LAK on r²SCAN geometries run on a-InGaZnO4 obtained at a quenching rate of 270 K ps⁻¹, Ga atom (bonded to 5 O; 3.75 Å from the defect) at an O vacancy (charge +2; the missing O was bonded to 1 In, 1 Ga and 2 Zn; nearest metals In at 2.4 Å, Zn at 2.4 Å, Ga at 2.6 Å, Zn at 3.0 Å and Zn at 3.2 Å) (remark: such values missed their lab check; a learned potential made the glass; the sign means little, as η is near 1) finished: ⁷¹Ga C_Q = 12.1 MHz